r²SCAN predicts that MgLi₂GeSe₄ (space group I4̄) has a volume of 24.4 Å³/atom.

r²SCAN gives Mn₁₃Li₈O₃₂ (space group R32) a volume of 10.0 Å³/atom.

HSE06 predicts that Ti₂CaBaO₆ (space group R3) has a volume of 12.2 Å³/atom.

r2SCAN+rVV10 gives Sr9As16Te9 (space group Pmn21) a volume of 30.7 Å³/atom.

r²SCAN gives Ta₃Y₂Ge₄ (space group P4₁2₁2) a volume of 18.6 Å³/atom.

r2SCAN+rVV10 gives Ga₆BiLiO₁₂ (space group R3̄) a volume of 10.7 Å³/atom.

HSE06 gives LaAgO2 (space group R-3m) a volume of 19.4 Å³/atom.

r2SCAN+rVV10 predicts that Bi7Te5 (space group P-3m1) has a volume of 34.6 Å³/atom.

r²SCAN gives TiCo₁₆Zn₁₅S₃₂ (space group P4̄) a volume of 18.9 Å³/atom.

r2SCAN+rVV10 gives Sn₂IrLi (space group P3̄m1) a volume of 20.8 Å³/atom.

HSE06 predicts that Zr₂GeSeS₄ (space group R3m) has a volume of 27.1 Å³/atom.

r²SCAN gives LiNi5Sn3 (space group P3m1) a volume of 14.0 Å³/atom.

HSE06+D3 gives Al2S3 (space group I41/amd) a volume of 17.8 Å³/atom.

r²SCAN predicts that Ga₂Pd₆B (space group P2₁/c) has a volume of 14.2 Å³/atom.

PBE0 predicts that Al₈Ga₈MnCdMg₆O₃₂ (space group P1) has a volume of 9.8 Å³/atom.

r²SCAN gives V8GaSi7As8 (space group P-4m2) a volume of 14.3 Å³/atom.